Computed values

Al2B2Mn3 (space group #65), alternating spin-up and spin-down (100) planes by LDA (remark: doubtful: it includes the strain energy of another functional's geometry) → energy relative to the FM-initialized state -0.77 meV per Mn atom
AlMn2Pd3 (space group #99), nonmagnetic calculation by vdW-DF2 (remark: doubtful: it includes the strain energy of another functional's geometry) → energy relative to the FM-initialized state 1293 meV per Mn atom
MnSe5Ta (space group #11), nonmagnetic calculation by vdW-DF-cx (remark: doubtful: it includes the strain energy of another functional's geometry) → energy relative to the FM-initialized state 319.9 meV per Mn atom
LaMn2GeSi (space group I4mm), spins alternating (110) planes by mBEEF (remark: doubtful: it includes the strain energy of another functional's geometry) → energy relative to the FM-initialized state -51.37 meV per Mn atom
MnPd8 (space group #139), alternating spin-up and spin-down (101) planes by HSE06 (remark: doubtful) → energy relative to the FM-initialized state 135.6 meV per Mn atom
MnS4Zr2 (space group #227), alternating spin-up and spin-down (001) planes by LDA (remark: doubtful: it includes the strain energy of another functional's geometry) → energy relative to the FM-initialized state 16.89 meV per Mn atom
Br3Mn (space group #148), nonmagnetic calculation by vdW-DF-cx (remark: doubtful: it includes the strain energy of another functional's geometry) → energy relative to the FM-initialized state 1111 meV per Mn atom
Mn2Pd12BiSb (space group I4/mmm), spins alternating (101) planes by MS0 (remark: doubtful: it includes the strain energy of another functional's geometry) → energy relative to the FM-initialized state 45.72 meV per Mn atom
GeMn2Pd4Si (space group #38), alternating spin-up and spin-down (100) planes by MS-B86bl (remark: doubtful: it includes the strain energy of another functional's geometry) → energy relative to the FM-initialized state 22.48 meV per Mn atom
Na2MnF6 (space group P-31m), no spin by PBEsol → energy relative to the FM-initialized state 1914 meV per Mn atom
Ni2In-type Mn2Sn (space group P63/mmc), no spin by vdW-DF-C09 (remark: doubtful: it includes the strain energy of another functional's geometry) → energy relative to the FM-initialized state 444.5 meV per Mn atom
GeMnSe4 (space group #10), nonmagnetic calculation by r2SCAN+rVV10 (remark: doubtful: it includes the strain energy of another functional's geometry) → energy relative to the FM-initialized state 1694 meV per Mn atom
MnO8Sc2Te (space group #65), nonmagnetic calculation by LDA+U (remark: doubtful: it includes the strain energy of another functional's geometry) → energy relative to the FM-initialized state 2066 meV per Mn atom
B3Mn2 (space group #63), nonmagnetic calculation by HSE06 (remark: doubtful: it includes the strain energy of another functional's geometry) → energy relative to the FM-initialized state 1204 meV per Mn atom
LaMnNP (space group #129), nonmagnetic calculation by RPA@PBEsol (remark: doubtful: it includes the strain energy of another functional's geometry) → energy relative to the FM-initialized state 69.89 meV per Mn atom
Y3MnAl3SiGe (space group P-6), spins alternating (10-11) planes by mBEEF (remark: doubtful: it includes the strain energy of another functional's geometry) → energy relative to the FM-initialized state -170.9 meV per Mn atom